gold (space group Fm3̄m, No. 225), (1 0 0) surface, Au termination above Au by DFT-r2SCAN => outer atoms move out from slab middle (Au) -0.04 Å
NaBeB₃O₆ (space group Pna2₁, No. 33), (0 1 0) surface, O termination above Be by DFT-r2SCAN => outer atoms move out from slab middle (O) -0.50 Å
As₂Se₂S (space group C2/m, No. 12), (0 0 1) surface, As termination above Se by r2SCAN+rVV10 => outer atoms move out from slab middle (As) -0.09 Å
Sc4Ir3Zn (space group R-3m), (01-12) surface, ending in half a plane of Ir over 2 Sc by DFT-r2SCAN => outer atoms move out from slab middle (Ir) -0.39 Å
YPS (space group Pnma, No. 62), (1 0 0) surface, P termination above YS by DFT-r2SCAN => outer atoms move out from slab middle (P) -0.06 Å
CaRhIn₄ (space group Pmma, No. 51), (1 0 0) surface, a half-occupied layer of In termination above In and CaRhIn by DFT-r2SCAN => outer atoms move out from slab middle (In) 0.21 Å
Na3Al(HPO4)(PO4)(OH) (space group C2/m), (100) surface, ending in half a plane of Na over 2 O by DFT-r2SCAN => outer atoms move out from slab middle (Na) -0.12 Å
KPO₂NH (space group R3̄, No. 148), (0001) surface, H (out of KH) termination above O, N, P, K (out of KH) and O by DFT-r2SCAN => outer atoms move out from slab middle (H) 0.01 Å
Sr13Al6Si8O (space group C2/m), (010) surface, ending in Sr13Al6Si8O over Sr13Al6Si8O by DFT-r2SCAN => outer atoms move out from slab middle (Si) -0.28 Å, outer atoms move out from slab middle (Al) 0.20 Å, outer atoms move out from slab middle (O) 0.02 Å
GdNiP (space group P6₃/mmc, No. 194), (0001) surface, a half-occupied layer of Gd termination above NiP, pattern: 1 of 2 that end so by DFT-r2SCAN => outer atoms move out from slab middle (Gd) -0.32 Å
C₂₀H₄₄Li₂N₄ (space group P1̄, No. 2), (1 0 0) surface, H (out of 3 H) termination above 2 H (out of 3 H) and CH by r2SCAN+rVV10 => outer atoms move out from slab middle (H) 0.01 Å
K2MnV2O7 (space group P-421m), (001) surface, ending in 2 K over 2 O by r2SCAN+U => outer atoms move out from slab middle (K) -0.37 Å
Ge₂SbTe₄ (space group C2/m, No. 12), (0 0 1) surface, Te termination above Ge by r2SCAN+rVV10 => outer atoms move out from slab middle (Te) 0.16 Å
Ni3Al7 (space group Im-3m), (110) surface, ending in half a plane of Al over Ni by DFT-r2SCAN => outer atoms move out from slab middle (Al) -0.45 Å
Ho3CuSiS7 (space group P63), (10-10) surface, ending in S over S and Ho by DFT-r2SCAN => outer atoms move out from slab middle (S) -0.01 Å
ScB₄ (space group P4/mbm, No. 127), (1 1 0) surface, a half-occupied layer of Sc₂B₂ termination above B by DFT-r2SCAN => outer atoms move out from slab middle (Sc) -0.34 Å, outer atoms move out from slab middle (B) -0.79 Å
tetragonal double perovskite strontium zinc tungstate, (1 0 0) surface, O termination above O by DFT-r2SCAN => outer atoms move out from slab middle (O) -0.21 Å
Y₂GaTe (space group Cmcm, No. 63), (1 0 1) surface, Y₂GaTe termination above Y₂GaTe by r2SCAN+rVV10 => outer atoms move out from slab middle (Ga) -0.14 Å, outer atoms move out from slab middle (Y) -0.16 Å, outer atoms move out from slab middle (Te) 0.29 Å
AgAl5Se8 (space group P-42m), (100) surface, ending in half a plane of AgAl2 over 2 Se by r2SCAN+rVV10 => outer atoms move out from slab middle (Ag) -1.57 Å
LiSrP (space group P6₃/mmc, No. 194), (0001) surface, a half-occupied layer of LiP termination above Sr by DFT-r2SCAN => outer atoms move out from slab middle (Li) 0.73 Å, outer atoms move out from slab middle (P) -0.32 Å
Ba₆Fe₈S₁₅ (space group I4/m, No. 87), (1 0 0) surface, a half-occupied layer of Ba termination above 2 S by DFT-r2SCAN => outer atoms move out from slab middle (Ba) -0.25 Å
BaV₄O₉ (space group P2/c, No. 13), (1 0 1) surface, a half-occupied layer of BaO₅ termination above 2 O by r2SCAN+U => outer atoms move out from slab middle (Ba) -0.30 Å
Cd(NH₃)₂B₆O₁₀N₂H₆ (space group Fdd2, No. 43), (0 1 0) surface, H termination above 2 H, N, H, H and N by r2SCAN+rVV10 => outer atoms move out from slab middle (H) -0.01 Å
CaMg₅Se₆ (space group C2/m, No. 12), (1 3 1) surface, CaMg₅Se₅ termination above Se by DFT-r2SCAN => outer atoms move out from slab middle (Se) 0.07 Å, outer atoms move out from slab middle (Mg) -0.18 Å, outer atoms move out from slab middle (Ca) 0.05 Å